First-principles data

| formula | symmetry | theory | mean atomic volume [A^3/atom] |
|---|---|---|---|
| brownmillerite Sr2ScGaO5 | - | hybrid DFT (HSE06) | 14.2 |
| orthorhombic Er3Pt | Pnma, No. 62 | DFT (r2SCAN) | 26.4 |
| RbAlSiO4 | Pna21 | DFT (r2SCAN) | 15.3 |
| monoclinic Tm2GaGe | P2_1/m, No. 11 | DFT (r2SCAN) | 22.0 |